Simulation summary

| formula | system | method | remark | density of states within about 0.2 eV of the Fermi level [states/eV per atom] |
|---|---|---|---|---|
| L12 Ni₃Si | under biaxial strain of +3.6% in the (111) plane | r2SCAN | doubtful | 0.453 |